Calculated properties

[EAM (force field)] Ni4Au2Cu3 in C2/m: V/N = 12.5 Å3/atom
[r2SCAN] MoPd8 in I4/mmm: V/N = 14.9 Å3/atom
[r2SCAN] PtCu2 in I41/amd: V/N = 12.8 Å3/atom
[MACE-MPA-0 (machine-learned potential)] Co2Cu2Al in R-3m: V/N = 11.8 Å3/atom
[MACE-MPA-0 (machine-learned potential)] Ni4AgAuSn8 in C2/m: V/N = 20.5 Å3/atom
[PET-MAD-S 1.6 (machine-learned potential)] ordered GeSe0.25Te0.75 in Pm: V/N = 27.0 Å3/atom
[PET-OMat-S (machine-learned potential)] ordered SrPtSb0.5As1.5 in Amm2: V/N = 24.0 Å3/atom
[SevenNet-l3i5 (machine-learned potential)] La6GeTe3S2 in C2/m: V/N = 30.8 Å3/atom